[PET-OMAD-S (machine-learned potential)] AuCu I, uniaxial strain ∥ [100]: +2%, transverse dimensions constant (remark: without LO-TO splitting): highest zone-center phonon = 188 cm⁻¹
[ωB97X] GaSiS (R-3m): theoretical smallest direct gap = 6.338 eV
[PBEsol] AgGa (P-6m2): elastic Debye temperature = 221.7 K
[r²SCAN] YAlO3 (P3m1): lattice constant a = 3.306 Å, lattice constant c = 6.443 Å, density = 4.462 g/cm³, mean distance to the nearest neighbour = 1.952 Å, shortest distance from Al to its first shell of neighbours = 1.757 Å, longest distance from Al to its first shell of neighbours = 1.926 Å; vs expt.: YAlO3 (perovskite, Pnma): density 5.37 g/cm³ (single crystal)